Computed values

1. CuBe₂BS₄ in I-42m: HSE06 hybrid DFT E_form -0.83 eV atom⁻¹
2. Ge(SO4)2 in C2/c: r2SCAN+rVV10 net magnetization 0.00 μB per atom
3. (101) Li₄Ni₃Ti₂O₉ surface in C2/m: r2SCAN meta-GGA specific surface energy 0.89 J m⁻²
4. Li₅B₆C₆ in P-31m, spin-orbit: if heavy: r2SCAN with the coupling to phonons γ (r2SCAN, with SOC correction if any) 15.95 mJ/(mol K²)
5. LiPd₃H₄ in Pbam: linear response in r2SCAN λe-ph 0.94
6. Fe₂CoRh in P4/mmm, start: r²SCAN: G0W0 from r2SCAN G0W0 quasiparticle lifetime of electrons 2 eV above the Fermi level 2.6 fs, inelastic mean free path (IMFP) of 2 eV electrons from G₀W₀ 1.1 nm, G0W0 quasiparticle lifetime of holes 2 eV below the Fermi level 11.2 fs, inelastic mean free path (IMFP) of 2 eV holes from G₀W₀ 2.6 nm, inelastic mean free path (IMFP) of 5 eV electrons from G₀W₀ 1.2 nm, hot-electron mean free path ratio (majority/minority spin) at 2 eV from one-shot GW 25.9
7. Ti₂VMn₅Co₄Ge₄ in P-42m: r2SCAN meta-GGA bulk modulus B 164 GPa
8. GaSbSeS₂ in Cmc2₁: optB88-vdW net magnetization 0.00 μB per atom
9. RuPo₂ in Pa-3: r2SCAN meta-GGA net magnetization 0.00 μB per atom
10. Li3Y13O10N6 in P4/mmm: r2SCAN meta-GGA calculated density 5.44 g/cm³, energy relative to the most stable decomposition products 64 meV per atom, atomization energy per atom 6.31 eV atom⁻¹, density of states at the Fermi level 0.15 per eV per atom
11. AgIn2AlO5 in P-6m2: r2SCAN meta-GGA (remark: without LO-TO splitting) highest optical phonon frequency at Γ 717 cm^-1
12. (11-1) Tl₂Ta₃NbO₁₁ surface in C2/c: r2SCAN meta-GGA specific surface energy 0.79 J m⁻²
13. (10-11) Ti₂GeN surface in P6₃/mmc: r2SCAN meta-GGA specific surface energy 1.71 J m⁻²
14. orthorhombic CdSnN₂: HSE06 hybrid DFT computed minimum direct band gap 0.84 eV
15. Ga₃Ge₂AsSe₃ in P2₁: r2SCANh net magnetization 0.00 μB per atom
16. SrHfO₃ in Pnma: HSE06 hybrid DFT highest principal lattice thermal conductivity at 300 K from the Peierls–Boltzmann equation with the HSE06 hybrid functional 4.48 W/m-K
17. Zr₃SiC₂ in P6₃/mmc: r2SCAN meta-GGA net magnetization 0.00 μB per atom
18. YHfONS in P3m1: r2SCAN meta-GGA calculated density 7.19 g/cm³, energy relative to the most stable decomposition products 79 meV per atom, atomization energy per atom 6.89 eV atom⁻¹
19. Sr₃PbCu₈O₈ in P-1, temperature: 300: Boltzmann equation in r2SCAN+U r2SCAN+U BTE mode-averaged phonon linewidth normalized by frequency at 300 K 8.18 %
20. RuAsSe in P2₁/c: r2SCAN+rVV10 bulk modulus B 149 GPa
21. C40 WAl₂: r2SCAN meta-GGA calculated density 8.67 g/cm³, energy relative to the most stable decomposition products 162 meV per atom, atomization energy per atom 5.07 eV atom⁻¹, density of states at the Fermi level 0.73 per eV per atom
22. Ga₂SnSe₃ in P3m1: r2SCAN meta-GGA E_form -0.58 eV atom⁻¹
23. BeCo2O4 in Fd-3m: HSEsol E_form -1.85 eV atom⁻¹
24. alpha-AlF3 in R-3c, temperature: 300: Boltzmann equation in r2SCAN avg. lattice thermal conductivity (LTC) at 300 K with the r2SCAN meta-GGA 20.7 W/m-K, lattice thermal conductivity along the least conductive direction at 300 K (BTE, r2SCAN) 18.22 W/m-K, κL anisotropy (max/min) at 300 K from the r²SCAN phonon BTE 1.40, r2SCAN BTE mode-averaged phonon linewidth normalized by frequency at 300 K 1.04 %, off-diagonal share of the lattice thermal conductivity at 300 K from r2SCAN Boltzmann transport 2.57 % [experiment: AlF3 (phase not stated): thermal conductivity 0.31 W/(m K) (cross-plane, 0.194-0.544 um film on sapphire)]